Calculated properties

We ran ωB97M-V//ωB97X-D3(BJ) on the polar dissociation of an isolated GeFCl molecule to GeF⁺ and Cl⁻ by electron impact (remark: not checked against measurements) and found that its thermochemical threshold at 0 K is 8.07 eV.
We ran r²SCAN-D4//ωB97X-D3(BJ) on the gas-phase dissociative ionization e⁻ + TeO(OH) → TeO + OH⁺ + 2 e⁻ (remark: not checked against measurements) and found that its thermochemical threshold at 0 K is 15.67 eV.